Calculated properties

Crystal & Symmetry & Theory & Result \\
\hline
Eu$_3$VO$_5$(OH)$_3$ & P2$_1$/m & r²SCAN & average volume per atom 12 Å³ per atom \\
Rb$_2$KMnH$_6$ & Fm$\bar{3}$m & r²SCAN & mean atoms-in-molecules (AIM) basin volume for Rb 27.3 Å^3; mean atoms-in-molecules (AIM) basin volume for K 20.9 Å^3; mean atoms-in-molecules (AIM) basin volume for Mn 11.7 Å^3; mean atoms-in-molecules (AIM) basin volume for H 11.5 Å^3 \\
bismuth oxysulphide & Pnnm & r²SCAN & bulk modulus 53.8 GPa \\
SrCaRu$_2$O$_6$ & Pmc2$_1$ & r²SCAN & Ru 4d electron count per atom (filled states) 5.9; occupied Ru 4d band centre relative to E$_F$ -4.11 eV; O 2p electron count per atom (filled states) 5.0; occupied O 2p band centre relative to E$_F$ -4.48 eV \\
Na$_3$PaNp$_2$N$_6$ & C2/m & r²SCAN & electron effective mass 5.10 m₀ \\
Ba$_4$PdAu$_2$ & C2/m & r²SCAN & plasma frequency 2.25 eV; v$_F$,rms 3.69 ×10⁵ m/s; resistivity–mean free path product (ρλ) 38.1 ×10⁻¹⁶ Ω m²; minimum plasma frequency 1.98 eV; plasma frequency along the direction where it is highest 2.40 eV; ρλ along the most favorable axis 33.1 ×10⁻¹⁶ Ω m² \\
RhZnGa$_2$ & Cmcm & r²SCAN & real dielectric function ε$_1$(633 nm) -2.0; imaginary part of the dielectric constant at a wavelength of 633 nm 16 \\
CsHo3Te5 & Pnma & r²SCAN+rVV10 & average volume per atom 37 Å³ per atom \\